DFT results

When ordered Sn0.5Si0.5O2 in R-3m is calculated with r²SCAN+rVV10, the average electron effective mass is 0.57 m₀.
When a two-dimensional (2D) nanosheet of WSeTe (+2.4% biaxial strain in its plane) is calculated with Stillinger-Weber (force field), the strain energy is 14.90 meV per atom and the mean in-plane stress (σxx + σyy)/2 (negative in compression) is 2.793 N/m.